Simulation summary

ωB97X-D3(BJ) predicts that gaseous VCp(OH) (name: (cyclopentadienyl)(hydroxo)vanadium) has a Hirshfeld atomic charge of V of 0.29 e, a Cp ligand charge (Hirshfeld) of -0.06 e, a Hirshfeld (stockholder) charge of coordinated OH of -0.23 e, a spin population (Hirshfeld) of the vanadium atom of 2.78, a total Hirshfeld spin population of the C5H5 fragment of 0.20 and a Hirshfeld spin population on the hydroxo ligand of 0.02.